Q: What does r²SCAN+D3(BJ) give for C4H5BrN2O (space group No. 2) (P = 4 GPa)?
A: The cell length b is 6.605 Å, the c lattice constant is 6.572 Å, the crystal density is 2.502 g cm⁻³, the average nearest-neighbor distance ⟨dNN⟩ is 1.224 Å, the shortest H nearest-neighbour distance is 1.007 Å and the longest H bond length in the first coordination shell is 1.091 Å.

Q: What does r2SCAN meta-GGA give for Ni2AuZn (space group No. 139)?
A: The mean Fermi speed is 3.174 10⁵ m/s.

Task: estimate the r2SCAN meta-GGA result for SrWAs3 (space group No. 12).
Answer: formation enthalpy -0.3 eV/atom

Task: estimate the PET-OMat-S (machine-learned potential) result for AgNiAl2 (space group Pmma).
Answer: wavenumber of the lowest-lying optical phonon at the Brillouin zone centre (negative if imaginary) 11.00 cm^-1

Task: estimate the HISS result for Zr2Ir2Cu (space group No. 15) (with the lattice vectors of Zr2Co2Cu).
Answer: calculated E_gap 0.0 eV

Q: What does DFT (PBEsol) give for In3GaAsSb3 (space group No. 160) ((10-10)-plane biaxial strain: -1.6%)?
A: The strain energy is 4.508 meV per atom and the average in-plane stress (tensile positive) is -1.440 GPa.

Task: estimate the PET-OMat-S (machine-learned potential) result for Na2ScSbSe4 (space group No. 10).
Answer: wavenumber of the lowest-lying optical phonon at the Brillouin zone centre (negative if imaginary) 64.97 cm^-1

Task: estimate the HSE12s result for FeCoPt4Ni4 (space group P4mm).
Answer: density of states within about 0.2 eV of the Fermi energy 0.280 states/eV per atom, spin polarization P close to the Fermi level -30.41 % and maximum local spin moment 3.625 Bohr magnetons

Task: estimate the DFT (PBEsol) result for Y3ZrAs4 (space group No. 65).
Answer: density of states within about 0.2 eV of the Fermi energy 0.245 states/eV per atom, Voigt–Reuss–Hill shear modulus 61.00 GPa, E_Hill 150.4 GPa, polycrystalline Poisson's ratio ν (Hill average) 0.233, longitudinal acoustic velocity (polycrystalline average) 5.376 km s⁻¹ and vt (polycrystal) 3.172 km s⁻¹

Task: estimate the DFT-LDA result for Hf3NbC3N (space group No. 38) (with the lattice vectors of Hf3ZrC3N).
Answer: calculated E_gap 0.0 eV

Q: What does r2SCAN meta-GGA give for Pb3MoO6 (space group No. 12) ((001)-plane biaxial strain: -3%, cell clamped out of plane)?
A: The electron effective mass is 0.65 m₀.

Q: What does DFT-LDA give for ordered Cs0.5Na0.5O (space group No. 15)?
A: The hole effective mass mh* harmonically averaged over directions is 2.747 m₀.

Task: estimate the mBEEF result for Fr3RbBrCl3 (space group No. 38) (with the lattice vectors of Fr3KBrCl3).
Answer: median photon energy hν for optical transitions 11.34 eV

Q: What does DFT-LDA give for Ba4CuAuAs2 (space group No. 123)?
A: The calculated E_gap is 0.3 eV.

Q: What does HSE06 hybrid DFT give for TaMnCoAl (space group No. 216) ((110)-plane biaxial strain: +0.8%)?
A: The crystal density is 10.38 g cm⁻³, the average nearest-neighbor distance ⟨dNN⟩ is 2.546 Å, the shortest Al nearest-neighbour distance is 2.545 Å, the longest Al bond length in the first coordination shell is 2.569 Å and the strain perpendicular to the (110) plane is -0.431 %.

Task: estimate the HSE06 hybrid DFT result for W2CoAl3 (space group R-3m).
Answer: calculated E_gap 0.0 eV